DFT results

Selenium-site arsenic (As_Se) in CdMgSSe [Pmc21] (1 in 8) was studied in r2SCAN, where its total magnetic moment per cell equals 1 Bohr magnetons and its maximum spin magnetic moment on a single atom equals 0.440 Bohr magnetons.
Neutral zinc on the magnesium site (Zn_Mg) (site 1 of 2) in Zn8LaMg4 [C2/m] (26-atom cell) was studied in r2SCAN+SOC, where its density of states within about 0.4 eV of the Fermi energy equals 0.275 states/eV per atom.
In2FeO4 [I41/amd] was studied in LDA+U, where its maximum spin magnetic moment on a single atom equals 3.761 Bohr magnetons.
Sn2PbSrO6 [I-42m] was studied in r2SCAN, where its directionally averaged hole effective mass (harmonic mean) equals 1.429 m_e.